Calculations on Sr2PdAu3Ge4 (No. 24) with PET-OMat-S (machine-learned potential) yield a transverse acoustic velocity v_T in polycrystalline form of 1.583 km/s and a θ_D from the mean sound velocity of 190.0 K. With SevenNet-0 (machine-learned potential), we obtain for InGaAlP3 (No. 44) (remark: without LO-TO splitting) a highest-frequency Γ mode without LO–TO splitting of 391 cm^-1.